r²SCAN gives O impurity at the Σ9 (221)[1-10] symmetric tilt grain boundary in face-centered cubic Ir (replacing the least crowded iridium atom, one solute atom for every 0.89 nm²) (remark: this method missed its lab check; the solute relaxes over 1 Å off that site) a segregation energy from a substitutional site in bulk Ir (negative if bound) of -0.85 eV.